Calculated properties

Within rev-vdW-DF2//r2SCAN+rVV10, the reaction GeH4(g) → GeH3* + H* (dissociative adsorption) at the two atoms of one dimer (bare Si and bare Si) on clean Si(001)-(2×1) with a single subsurface Sn dopant atom just under the site (2.36 nm² slab cell) (remark: r2SCAN+rVV10 missed its lab check on barriers) is found to have an energy barrier measured from the adsorbed state of 0.34 eV, a ΔE_TS with reactants at infinite separation as reference of -0.02 eV and an energy barrier of the reverse step of 2.12 eV.
Within ωB97M-V//r2SCAN+rVV10 with a CCSD(T) cluster correction, the etch step (*Si)SiF3 + HF(g) → *SiH + SiF4(g) (HF breaking the last Si-Si back bond; once the site has reacted with 2 F2; Ge in place of one of the site's Si neighbours) on dimer-reconstructed Si(100)-(2×1) surface with each dimer atom capped by one F (lateral cell area of 1.18 nm²) (remark: r2SCAN+rVV10 missed its lab check on barriers) is found to have an energy barrier from the adsorbed state of 1.77 eV, a saddle-point energy relative to the separated reactants of 1.47 eV, a reverse barrier from the adsorbed products of 3.30 eV and an overall barrier height with desorption, max(E_j − E_i) for state j after state i of 1.77 eV.
Within RPBE//r2SCAN+rVV10, the reaction H(g) + H* → H2(g) (abstraction by a radical) at a surface C atom on H-covered diamond(001)-2×1 (1.01 nm² slab cell) (remark: r2SCAN+rVV10 missed its lab check on barriers) is found to have an energy barrier measured from the adsorbed state of 0.11 eV, a ΔE_TS with reactants at infinite separation as reference of 0.20 eV, a reverse barrier from the adsorbed products of 0.33 eV and an overall kinetic barrier for reaction and desorption (largest cumulative climb between any state and a later one) of 0.20 eV.
The reaction H* + H* → H2(g) (recombinative desorption) at two top atoms that surface each other across a trough (Si-H and Ge-H) on hydrogen-terminated Si(110) surface (1.25 nm² slab cell) was studied in r2SCAN+rVV10 (remark: this method missed its lab check on barriers), where its activation barrier equals 2.10 eV and its reverse barrier from the adsorbed products equals 0.11 eV.
The reaction [C4H9O3P]H* + MoCl5 → [C4H9O3P]MoCl4* + HCl at a full inhibitor layer of butylphosphonic acid (bound by BuPO3H2 + OH* → PC4H10O3* + H2O; 5.6 per nm²) on Cu2O(100) with a bridging OH density of 5.6 nm⁻², as a model of the native oxide on Cu (lateral cell area: 1.43 nm²) was studied in optB88-vdW//r2SCAN+rVV10 (remark: not checked against measurements; from a constrained structure, not a true saddle; the adsorbed precursor is ionized, so this holds only at about one per cell), where its reaction barrier from the adsorbed state equals 5.23 eV.
Within rev-vdW-DF2//r2SCAN+rVV10, the reaction RuCp2 → C10H9Ru* + H* (by C-H scission, with the H going to the surface's N; RuCp2 = bis(cyclopentadienyl)ruthenium) at a full inhibitor layer of butylphosphonic acid (bound by BuPO3H2 → PC4H10O3* + ½ H2; 5.6 per nm²) on TiN(100) (clean surface) (lateral cell area: 1.78 nm²) (remark: not checked against measurements; a surface atom is drawn up, over an unknown barrier; from a constrained structure, not a true saddle; its electronic state is in doubt) is found to have a reaction barrier from the adsorbed state of 14.76 eV.
The ligand transfer F* + BCl3 → Cl* + BFCl2, which hands Cl to a top Si atom (originally bonded to 3 O and 1 F) on am-SiO2 with 4.1 F per nm² of surface (lateral cell area of 1.45 nm²) was studied in ωB97M-V//r2SCAN+rVV10 with a CCSD(T) cluster correction (remark: r2SCAN+rVV10 missed its lab check on barriers; one patch of a glass that a learned potential made), where its energy barrier from the adsorbed state equals 1.77 eV, its saddle-point energy relative to the separated reactants equals 1.30 eV, its reverse barrier from the adsorbed products equals 1.47 eV and its overall barrier height with desorption, max(E_j − E_i) for state j after state i equals 1.77 eV.
The reaction MoCl4* → MoCl3* + Cl* (further dissociation; following MoCl5 → MoCl4* + Cl*; the grafted Mo is bonded to four Al of the surface) on adsorbate-free Al(111) (1.10 nm² slab cell) was studied in r2SCAN+rVV10 (remark: not checked against measurements; a higher saddle may lie on the way; other bonds change too; the saddle covers only part of the step; the saddle may be that of another motion), where its activation barrier equals 0.82 eV and its energy barrier of the reverse step equals 0.07 eV.
Within optB88-vdW//r2SCAN+rVV10, the reaction SiH3(NiPr2) → SiH3* + NiPr2* (SiH3(NiPr2) = (diisopropylamino)silane) on bare molybdenum(110) (lateral cell area: 1.12 nm²) (remark: r2SCAN+rVV10 missed its lab check on barriers) is found to have a reaction barrier from the adsorbed state of 0.56 eV and a ΔE‡ relative to the separated reactants of -2.22 eV.
The reaction Ru(dmbd)(CO)3 → RuC9H10O3(NH2)* (in which the surface's Si-N bond parts, with what it took from the surface in brackets; Ru(dmbd)(CO)3 = tricarbonyl(2,3-dimethylbutadiene)ruthenium) on a-Si3N4 with an areal density of 4.3 per nm² for NH2 and 4.3 per nm² for NH (lateral cell area: 1.16 nm²) was studied in r2SCAN+rVV10 (remark: this method missed its lab check on barriers; its edge-sharing tetrahedra may be unusually reactive; one patch of a glass that a learned potential made; the slab has a lower form), where its reaction barrier from the adsorbed state equals 1.78 eV and its ΔE‡ relative to the separated reactants equals 1.00 eV.
Within r2SCAN+rVV10, the etch step HF(g) → F (on 3 Nb) + H (on 3 Nb) (HF breaking its H-F bond) on adsorbate-free Nb(110) (lateral cell area of 1.23 nm²) (remark: not checked against measurements; no saddle was found; the barrier from the intact adsorbed state is unknown) is found to have a transition-state energy relative to the initial state of the path of 0.00 eV.
Within optB88-vdW//r2SCAN+rVV10, the reaction C6H13S* → C6H13* + S* at a full inhibitor layer of hexanethiol (bound by HexSH → C6H13S* + ½ H2; 6.1 per nm²) on bare W(110) (1.48 nm² cell) (remark: r2SCAN+rVV10 missed its lab check on layers' densities and losses; the reference surface relaxed to a lower form) is found to have an activation energy of 0.49 eV.
The reaction Si-Si + H2 → Si-H + H-Si of one molecule with one Si-Si bond in amorphous Si40C44H60 (SiC:H, [H] = 42 at.%) (3-bond average, typical sites) was studied in PBE0-D3(BJ) on r2SCAN+rVV10 geometries (remark: barely checked against measurements; the glass is a bond-switching model; probably about 0.2 eV too low, to judge by coupled cluster on molecules; at some sites a higher saddle may lie on the way; at some sites the search may have missed a lower form; at some sites the molecule is no longer intact at the start), where its activation energy E_a from the lowest-energy pre-reaction state at the bond equals 2.51 eV.
The reaction SiCl2(g) → SiCl2* (addition to dangling bonds; the Si atom bridges the two sites) at two neighbouring atoms of a step's edge (bare C and bare C) on otherwise H-covered 4H-SiC(0001) with bilayer steps (2.62 nm² cell) was studied in RPBE//r2SCAN+rVV10 (remark: r2SCAN+rVV10 missed its lab check on barriers; a lower path may exist; a spin crossing wasn't calculated; other bonds change too), where its energy barrier measured from the adsorbed state equals 0.00 eV, its ΔE_TS with reactants at infinite separation as reference equals -1.39 eV and its energy barrier of the reverse step equals 0.30 eV.
Within r2SCAN+rVV10, the reaction MoOCl4 → MoOCl3* + Cl* on a-TiO2 with an OH site density of 4.1 sites/nm² (lateral cell area: 1.46 nm²) (remark: this method missed its lab check on barriers; a lower path may exist; one patch of a glass that a learned potential made) is found to have a reaction barrier from the adsorbed state of 0.54 eV and a ΔE‡ relative to the separated reactants of -0.70 eV.
The reaction Mo(C6H6)2 → Mo(C6H6)* + C6H6 on a-Al2O3 with an OH site density of 7.2 sites/nm² (lateral cell area: 1.11 nm²) was studied in rev-vdW-DF2//r2SCAN+rVV10 (remark: r2SCAN+rVV10 missed its lab check on barriers; a higher saddle may lie on the way; a lower path may exist; one patch of a glass that a learned potential made; the slab has a lower form), where its reaction barrier from the adsorbed state equals 1.87 eV.
The reaction MoOF5* + H2 → MoHOF4* + HF on amorphous HfO2 (OH density 6.7 nm⁻²) with MoF6 dissociatively chemisorbed as MoF5* and F* (the Mo atom having extracted one surface O in the relaxed product) (lateral cell area: 1.19 nm²) was studied in optB88-vdW//r2SCAN+rVV10 (remark: not checked against measurements; a higher saddle may lie on the way; an unconfirmed saddle; one patch of a glass that a learned potential made; the precursor's own reaction is doubtful), where its reaction barrier from the adsorbed state equals 1.34 eV and its ΔE‡ relative to the separated reactants equals 1.26 eV.
The reaction C3H9OSi* + H* → C3H10OSi at a full inhibitor layer of (dimethylamino)trimethylsilane (bound by SiMe3(NMe2) + H* → SiC3H9* + C2H7N; 2.5 per nm²) on amorphous Si2N2O functionalized with NH2 at 1.7/nm², OH at 3.4/nm² and NH at 3.4/nm² (lateral cell area: 1.18 nm²) was studied in HSE06-D3(BJ)//r2SCAN+rVV10 (remark: r2SCAN+rVV10 missed its lab check on layers' densities and losses; from a constrained structure, not a true saddle; its edge-sharing tetrahedra may be unusually reactive; one patch of a glass that a learned potential made; the slab has a lower form), where its activation energy equals 3.75 eV.
The etch step *RhF3 + *F → RhF4(g) (the Rh is an adatom, and takes F from the terrace) on Rh(111) with 4.0 F/nm² on the terrace (lateral cell area of 0.99 nm²) was studied in rev-vdW-DF2//r2SCAN+rVV10 (remark: not checked against measurements; a higher saddle may lie on the way; its electronic state is in doubt; r2SCAN+rVV10's magnetism here may be an artefact), where its activation barrier equals 0.39 eV and its reverse barrier from the adsorbed products equals 0.54 eV.
Within HSE06-D3(BJ)//r2SCAN+rVV10, the reaction In(CH3)3(g) → In(CH3)2* + CH3* (dissociative adsorption; In(CH3)2 goes to the N atom and CH3 to the Ga atom) at two bonded surface atoms (bare Ga and bare N) on clean (11-20) surface of GaN (1.14 nm² slab cell) (remark: r2SCAN+rVV10 missed its lab check on barriers; a lower path may exist) is found to have an energy barrier measured from the adsorbed state of 0.33 eV, a ΔE_TS with reactants at infinite separation as reference of -1.72 eV and an energy barrier of the reverse step of 0.58 eV.
The etch step F2(g) → F (on a further Ge) + F (on the site's own Ge), with none of the surface's bonds parted (the first reaction of F2 near the Ge-Ge back bond of (*Ge)2GeF2; once the site has reacted with 1 HF) on hydrogen-passivated Ge(100)-2×1 surface with one hydrogen atom on each dimer atom (periodic slab with a lateral area of 1.28 nm²) was studied in r2SCAN+rVV10 (remark: this method missed its lab check on barriers; another bond may react more easily; no saddle was found), where its activation energy barrier with the start of the path taken as zero equals 0.00 eV.